DFT results

crystal; method; remark; hole barrier from the lower sheet into the upper [eV]
MgAl2Se4/InSe van der Waals heterostructure; r2SCAN+rVV10 with HSE06 band edges; this method failed a lab check: barrier for holes; -1.09
Mo0.25W0.75S2/ZrSe2 van der Waals heterostructure; r2SCAN+rVV10 with HSE06 band edges; this method failed a lab check: barrier for holes; -0.0144
SnSe/PtTeS van der Waals heterostructure; r2SCAN+rVV10 with HSE06 band edges; "unreliable, as it has next to no gap; this method failed a lab check: barrier for holes"; -0.974
Mo0.25W0.75S2/HfS2 van der Waals heterostructure; r2SCAN+rVV10 with HSE06 band edges; this method failed a lab check: barrier for holes; -0.893
PtTeS on Mo0.5W0.5Se2; r2SCAN+rVV10 with HSE06 band edges; "unreliable, as it has next to no gap; this method failed a lab check: barrier for holes"; 0.899
SnO/MoS2 van der Waals heterostructure; r2SCAN+rVV10 with HSE06 band edges; this method failed a lab check: barrier for holes; -0.00888
Mo0.25W0.75S2 on ZrS2; r2SCAN+rVV10 with HSE06 band edges; this method failed a lab check: barrier for holes; -0.989
BiOI/SnSe2 van der Waals heterostructure; r2SCAN+rVV10 with HSE06 band edges; this method failed a lab check: barrier for holes; 0.310
CaFI/GaS van der Waals heterostructure; r2SCAN+rVV10 with HSE06 band edges; this method failed a lab check: barrier for holes; 0.209
PtTeSe/ZrSe2 van der Waals heterostructure; r2SCAN+rVV10 with HSE06 band edges; this method failed a lab check: barrier for holes; -0.298
MoO3 on BiOI; r2SCAN+rVV10 with HSE06 band edges; "unreliable, as it has next to no gap; this method failed a lab check: barrier for holes"; 2.30
SbI3/MoTe2 van der Waals heterostructure; r2SCAN+rVV10 with HSE06 band edges; this method failed a lab check: barrier for holes; 1.36
MoSe2 on PdSe2; r2SCAN+rVV10 with HSE06 band edges; this method failed a lab check: barrier for holes; -0.328
CH/TiNBr van der Waals heterostructure; r2SCAN+rVV10 with HSE06 band edges; "unreliable, as it has next to no gap; this method failed a lab check: barrier for holes"; -0.971
MgI2 on CdI2; r2SCAN+rVV10 with HSE06 band edges; this method failed a lab check: barrier for holes; 0.0931
phosphorene/SnSe2 van der Waals heterostructure; r2SCAN+rVV10 with HSE06 band edges; "unreliable, as it has next to no gap; this method failed a lab check: barrier for holes"; -0.971